DFT results

Formula, Symmetry, Method, Wavenumber of the lowest-lying optical phonon at the Brillouin zone centre (negative if imaginary) [cm⁻¹]
cobalt copper oxide (CoCuO3), R-3, CHGNet 0.3.0 (machine-learned potential), 128.3
Co-Ni-Cu compound Co3NiCu3, Imm2, r2SCAN meta-GGA, 79.16
ordered Ba2.5Ca0.5Mg2, P4/mmm, DFT (PBEsol), 30.86
magnesium tin iron fluoride (MgSnFeF6), C2, DFT (PBEsol), 86.53
Ba-Ca-Zn compound BaCaZn, I4mm, PET-OMAD-S (machine-learned potential), 71.85
lead mercury fluoride (Pb2HgF6), Immm, DFT (PBEsol), 55.10
ZrAsS, Immm, DFT-LDA, 113.6
titanium rhodium arsenide (TiRhAs), P-62m, PET-OMAD-S (machine-learned potential), 87.75
La-Pt-Zn compound LaPt2Zn4, P42/mnm, PET-OMat-S (machine-learned potential), 46.98
AgAuCuSn, P21/m, PET-OMAD-S (machine-learned potential), 33.38
Hg3Se2Te, Cc, DFT (PBEsol), 20.24
Ti3W4, R-3m, DFT (PBEsol), 119.0
ordered NaCl0.8Br0.2, C2/m, MACE-MPA-0 (machine-learned potential), 65.57
Ta-Fe-Zn compound Ta4FeZn, P4/mcc, PET-OMat-S (machine-learned potential), 66.00
cesium silver iridium chloride (Cs2AgIrCl6), Fm-3m, PET-OMat-S (machine-learned potential), 38.92
SrYAgSTe2, Cmcm, PET-MAD-S 1.6 (machine-learned potential), 50.24
Sc2Ge2Se5, Cm, PET-OMat-S (machine-learned potential), 20.49
K2LaO6At, Fm-3m, PET-MAD-S 1.6 (machine-learned potential), -56.42
Ta-W-Al compound Ta6W5Al, Immm, EAM (force field), 73.05
Cr-Rh compound CrRh, P4/mmm, DFT (PBEsol), 164.0
titanium niobium germanide (TiNbGe), P-62m, MACE-MPA-0 (machine-learned potential), 125.0
Hf-Cu-Al compound Hf3Cu2Al7, R-3m, MACE-MPA-0 (machine-learned potential), 71.07
hafnium titanium carbide (HfTi2C), Cmmm, PET-MAD-S 1.6 (machine-learned potential), 147.1
thallium zirconium telluride (Tl4ZrTe4), C2/m, DFT (PBEsol), 24.29